Calculated properties

trigonal Cd$_6$S$_5$Se [P3m1, #156] | MACE-MPA-0 (machine-learned potential) | G$_{VRH}$: 14.43 GPa | VRH Young's modulus: 39.40 GPa | second-order elastic constant C$_{11}$: 67.75 GPa | second-order elastic constant C$_{12}$: 41.99 GPa | second-order elastic constant C$_{13}$: 33.57 GPa | second-order elastic constant C$_{33}$: 84.30 GPa
orthorhombic CuCoSi$_2$ [Pmn2$_1$, #31] | rSCAN (remark: doubtful: it includes the strain energy of another functional's geometry) | ΔH$_f$: -0.11 eV atom⁻¹
cubic cadmium monoxide (CdO) [Fm-3m, #225], (001) facet, 7.0 Å film | PBEsol | D(E) averaged from about 0.2 eV below to about 0.2 eV above E$_F$: 0.071 states/eV per atom
monoclinic Si$_5$C$_4$Ge [Cm, #8], neutral carbon vacancy defect (site 1 of 4), 30-atom cell | PBE | mean outward displacement of first-shell atoms from the defect site: -0.115 Å | maximum host-atom displacement: 0.340 Å
cubic Rh$_2$CdO$_4$ [Fd-3m, #227] | PBEsol (remark: doubtful) | one-third of the trace of the high-frequency dielectric tensor: 9.808 | direction-averaged n(0): 3.132
tetragonal Sn$_2$Pb$_2$Se$_3$S [I4/mmm, #139] | LDA | ΔH$_f$: -0.50 eV atom⁻¹
Ge2Sb2S5 [Cm] | LDA | atomic volume: 22.0 Å³/atom
tetragonal Pt$_3$W(100) slab [I4/mmm, #139], 9.8 Å film | PBE | surface energy γ: 2.31 J/m2
tetragonal ZnBeO$_2$(110) slab [I-42d, #122], 7.6 Å film | PBE | CBM depth below vacuum: 3.62 eV
zinc blende gallium mononitride(110) slab, 11.0 Å film | PBE0@PBE | calculated minimum vertical band gap: 3.648 eV [measured: bulk GaN (zincblende, F-43m): band gap = 3.3 eV (0 K, direct)]
orthorhombic Sn$_2$Nb$_2$ZrTa$_3$ [Pmm2, #25] | LAK | D(E) averaged from about 0.4 eV below to about 0.4 eV above E$_F$: 0.961 states/eV per atom
stannite copper zinc tin sulphide, arsenic-on-sulfur substitution, 1 in 16 | PBEsol | unit-cell parameter a: 5.375 Å | c-axis lattice parameter: 10.85 Å | doped-site bond distance d$_{avg}$, averaged over the 4 nearest neighbours: 2.408 Å | relative change in mean atomic volume: 0.805 %